{"compound": "Lu₄Hf₃O₁₂", "space_group": "#2", "system": "neutral missing Hf atom, Hf-rich chemical potentials, position 2i, (x, y, z) = (0.15, 0.6, 0.33)", "method": "r²SCAN", "unrelaxed E_form [eV]": 18.33, "net moment change [μ_B]": 2}
{"compound": "TlLuTe2", "space_group": "R-3m", "system": "Te vacancy, in the growth that favours it most", "method": "r²SCAN+rVV10 with HSE06 band edges", "remark": "further charges may be stable", "defect formation energy at mid-gap [eV]": 2.50}
{"compound": "face-centered cubic platinum", "system": "(100)-oriented surface, Pt-terminated, with Pt beneath", "method": "r²SCAN", "vertical relaxation of surface platinum (negative towards the centre of the slab) [Å]": -0.06}
{"compound": "delafossite AgScO₂", "system": "Sc on the Ag site", "method": "HSE", "E(+1/+2) - E_VBM [eV]": 1.86, "E_CBM - E(+1/+2) [eV]": 1.65, "E(0/+1) - E_VBM [eV]": 2.45, "E_CBM - E(0/+1) [eV]": 1.06}